Calculations on CmHBr2 (space group P6_3/mmc) with r2SCAN+rVV10 yield a largest sphere-integrated spin magnetic moment of 6.30 μ_B. With r²SCAN, we obtain for ZrMn2BC (space group Cmcm) a largest sphere-integrated spin magnetic moment of 1.74 μ_B and an energy by which the best altermagnetic configuration is favored over the best non-altermagnetic one of -63 meV per magnetic atom. Calculations on Ca2FeO12Si4Zn (space group C2) with r2SCAN+U yield a largest sphere-integrated spin magnetic moment of 3.48 μ_B. Calculations on Ti2FeAl3 (space group P63/mmc) with r²SCAN yield a largest sphere-integrated spin magnetic moment of 2.32 μ_B and an energy by which the best altermagnetic configuration is favored over the best non-altermagnetic one of -28 meV per magnetic atom.